{"compound": "tetragonal AlGa2CuSr", "space_group": "I-4m2", "method": "DFT-r2SCAN", "E_f [eV per atom]": -0.40}
{"compound": "orthorhombic MnCuK2Cl5", "space_group": "Cmc21", "method": "r2SCAN+U+rVV10", "E_f [eV per atom]": -1.68}
{"compound": "orthorhombic K3O4Cl", "space_group": "Immm", "method": "DFT-r2SCAN", "E_f [eV per atom]": -1.23}
{"compound": "tetragonal ZnZrHf2", "space_group": "P4mm", "method": "DFT-r2SCAN", "E_f [eV per atom]": -0.13}
{"compound": "hexagonal RuCo3Ta2", "space_group": "P63/mmc", "method": "DFT-r2SCAN", "E_f [eV per atom]": -0.14}
{"compound": "ZnNiTe3O8", "space_group": "C2", "method": "r2SCAN+U", "E_f [eV per atom]": -1.30}
{"compound": "hexagonal Ta9Co2S6", "space_group": "P-62m", "method": "DFT-r2SCAN", "E_f [eV per atom]": -0.83}
{"compound": "Y3VFe8", "space_group": "R3m", "method": "DFT-r2SCAN", "E_f [eV per atom]": 0.02}